compound & symmetry & theory & result & experiment \\
\hline
Cs2LiIrF6 & Fm-3m & HSE06 & theoretical smallest direct gap 4.41 eV; theoretical electronic band gap E_g with SOC included 4.12 eV; theoretical direct gap E_g,dir with spin-orbit coupling included 4.12 eV & - \\
NiFeSe4 & P21/c & r2SCAN & theoretical smallest direct gap 0.74 eV & - \\
Rb3Ce2MgSe6 & C2/m & HSE06 & theoretical smallest direct gap 0.26 eV & - \\
Li8TaO6 & P-1 & HSE06 & theoretical smallest direct gap 1.80 eV & - \\
RbLi2(BH4)3 & P6222 & HSE06 & theoretical smallest direct gap 7.64 eV; theoretical electronic band gap E_g with SOC included 7.64 eV & - \\
ordered In0.5Ga0.5I & R-3m & r²SCAN+rVV10 & theoretical smallest direct gap 1.30 eV; theoretical electronic band gap E_g with SOC included 1.20 eV & - \\
Y2Te5O13 & P-1 & HSE06 & theoretical smallest direct gap 4.28 eV; theoretical electronic band gap E_g with SOC included 4.16 eV; theoretical direct gap E_g,dir with spin-orbit coupling included 4.23 eV & - \\
LaAs3O9 & Cmcm & r2SCAN & theoretical smallest direct gap 1.80 eV & - \\
C15H10F3N5O2 & P-1 & HSE06 & theoretical smallest direct gap 2.49 eV; theoretical electronic band gap E_g with SOC included 2.49 eV & - \\
SrF4 & C2/m & HSE06 & theoretical smallest direct gap 3.79 eV; theoretical electronic band gap E_g with SOC included 3.75 eV & - \\
Pb2HgO2IBr & Cm & HSE06 & theoretical smallest direct gap 3.23 eV; theoretical electronic band gap E_g with SOC included 2.45 eV; theoretical direct gap E_g,dir with spin-orbit coupling included 2.82 eV & - \\
SrSe & R3m & HSE06 & theoretical smallest direct gap 3.53 eV; theoretical electronic band gap E_g with SOC included 3.12 eV & SrSe (NaCl type, Fm-3m): band gap 3.81 eV (single crystal, 2 K, indirect, X conduction band to Γ valence band); SrSe (phase not stated): smallest direct gap 4.47 eV (2 K, at X) \\
CsMgZnCl5 & C2/c & HSE06 & theoretical smallest direct gap 5.85 eV; theoretical electronic band gap E_g with SOC included 5.83 eV & - \\
ZnCr3O(PO4)3 & P21/m & HSE06 & theoretical smallest direct gap 3.56 eV & - \\
C10H22Cl2CuN2 & C2 & HSE06 & theoretical smallest direct gap 3.07 eV & - \\
C6H5F3N2OS & Pnma & HSE06 & theoretical smallest direct gap 3.80 eV; theoretical electronic band gap E_g with SOC included 3.80 eV & - \\